Q: What does ωB97M-V/SMD//B3LYP-D4 give for the SiH2(SiH3)-SiH3 + HO2⁻ reaction in water (Si–Si bond oxidation, silicon cluster model) (4 further explicit waters, etchant at 1 mol/L, multistep oxidation) (remark: this method missed its lab check)?
A: The contribution of the gas-phase electronic energy to Δ‡G at T = 25 °C is -35.3 kJ/mol, the continuum solvation component of the Gibbs free energy barrier at 25 °C is 42.2 kJ/mol, the ZPE contribution to ΔG‡ at 25 °C is 0.2 kJ/mol, the thermal correction to ΔH‡ at 25 °C (ZPE not included) is 5.7 kJ/mol and the entropic barrier −TΔS‡ at 25 °C is 39.0 kJ/mol.

Q: What does ωB97M-V/SMD//B3LYP-D4 give for the hydrolysis of the Si-Si bond in SiH2(SiH3)-SiH3 (a cluster model of silicon) in aqueous solution (4 further explicit waters, in pure water, direct path with no adduct) (remark: this method missed its lab check)?
A: The contribution of the gas-phase electronic energy to Δ‡G at T = 25 °C is 135.0 kJ/mol, the continuum solvation component of the Gibbs free energy barrier at 25 °C is -50.3 kJ/mol, the ZPE contribution to ΔG‡ at 25 °C is -4.5 kJ/mol, the thermal correction to ΔH‡ at 25 °C (ZPE not included) is -1.3 kJ/mol and the entropic barrier −TΔS‡ at 25 °C is 49.0 kJ/mol.

Q: What does ωB97M-V/SMD//B3LYP-D4 give for the aqueous cleavage of the Si-C bond of SiF3-CH2Cl (a cluster model of a low-k film, as made or after a plasma) by HF (3 further explicit waters, etchant at 1 mol/L, associative path) (remark: this method missed its lab check)?
A: The contribution of the gas-phase electronic energy to Δ‡G at T = 25 °C is 177.9 kJ/mol, the continuum solvation component of the Gibbs free energy barrier at 25 °C is -115.3 kJ/mol, the ZPE contribution to ΔG‡ at 25 °C is 5.5 kJ/mol, the thermal correction to ΔH‡ at 25 °C (ZPE not included) is -3.1 kJ/mol and the entropic barrier −TΔS‡ at 25 °C is 59.5 kJ/mol.

Q: What does ωB97M-V/SMD//B3LYP-D4 give for Si–O scission (cluster: Si(CH3)(OH)2-OSiH3, model for: low-k SiCOH, etchant: aq. F⁻) (6 further explicit waters, etchant at 1 mol/L, associative path) (remark: this method missed its lab check)?
A: The contribution of the gas-phase electronic energy to Δ‡G at T = 25 °C is -70.5 kJ/mol, the continuum solvation component of the Gibbs free energy barrier at 25 °C is 56.7 kJ/mol, the ZPE contribution to ΔG‡ at 25 °C is 13.1 kJ/mol, the thermal correction to ΔH‡ at 25 °C (ZPE not included) is -3.4 kJ/mol and the entropic barrier −TΔS‡ at 25 °C is 61.3 kJ/mol.